Simulation summary

crystal, space group, case, method, volume per atom [A^3/atom]
In1 N1 Ti3, Cmmm, -, DFT (LDA), 15
Sc3Ni2Zn, P4/mmm, -, DFT (LDA), 15
Li2 Ra1 S4 Si1, I-42m, -, OFR2, 22
C2 Sb1 Sn1 Zr4, P-6m2, -, mBEEF, 18
Cd1 Mg2 Se3, Immm, -, DFT-PBEsol, 21
Ru4C2SSe, P-6m2, -, DFT-r2SCAN, 13
SnGeSTe, Cm, -, DFT-r2SCAN, 27
Ge1 Mn1 Rh1 Ti1, F-43m, (001) plane strained biaxially by -1.6%, LAK, 13